A surface Si atom (bonded to H and 2 Si, and to C of the adsorbate; 1.4 Å below the adsorbate-free surface's top heavy atom) beside reacted 3-hexyne (inserted into a surface Si-Si bond) on Si(100)-(2×1):H,OH with one of each on every dimer and all OH along the same edge of the row (θ = 0.85 nm⁻²) was studied in PBEsol ΔSCF on r2SCAN+rVV10 geometries (remark: other products may be lower), where its binding energy E_b of the silicon 2p3/2 level with respect to the vacuum level of the surface without adsorbates (calibrated to one measured line) equals 103.99 eV and its Si 2p3/2 relative binding energy (substrate line set to zero) equals 0.28 eV.

Within r2SCAN ΔSCF on r2SCAN+rVV10 geometries, a surface Si atom (bonded to 4 Ni and Si, and to Cl of the adsorbate; level with the adsorbate-free surface's top heavy atom) beside intact adsorbed WOCl4 on clean NiSi(010) (Pnma setting, b the shortest axis) (θ = 0.89 nm⁻²) (remark: its lab check passed, but had no case like this; the thin slab distorts; the surface is metastable, as it has a lower form; at best metastable, as a reacted form is lower) is found to have a Si 2p3/2 BE (vs. E_F, one-point calibration to experiment) of 99.86 eV, a Si 2p3/2 relative binding energy (substrate line set to zero) of 0.29 eV, a Si 2p3/2 core-level shift excluding final-state screening, relative to the same line of the substrate of 0.22 eV and a final-state contribution to the Si 2p3/2 core-level shift relative to the substrate peak of 0.07 eV.

A surface Si atom (bonded to H and 3 O; 0.5 Å below the surface's top heavy atom; one of 4 alike) of α-cristobalite SiO2(101) with 4.9 Si-H per nm² was studied in r2SCAN ΔSCF on r2SCAN+rVV10 geometries (remark: its lab check passed, but had no case like this), where its silicon 2p3/2 ionisation energy referred to the vacuum level and calibrated against one measured line equals 108.01 eV, its Si 2p3/2 relative binding energy (substrate line set to zero) equals -0.37 eV, its Si 2p3/2 core-level shift excluding final-state screening, relative to the same line of the substrate equals -0.40 eV and its final-state contribution to the Si 2p3/2 core-level shift relative to the substrate peak equals 0.03 eV.

Within RPBE ΔSCF on r2SCAN+rVV10 geometries, a surface Si atom (bonded to 3 Co and 3 Si, and to Br of the adsorbate; level with the adsorbate-free surface's top heavy atom) beside reacted HBr (split into Br (on Co and Si) and H (on Co)) on bare CoSi2(111), ending in a Si-Co-Si trilayer (coverage 0.91 per nm²) (remark: its lab check passed, but had no case like this; other products may be lower) is found to have a Si 2p3/2 BE (vs. E_F, one-point calibration to experiment) of 99.52 eV and a Si 2p3/2 relative binding energy (substrate line set to zero) of 0.02 eV.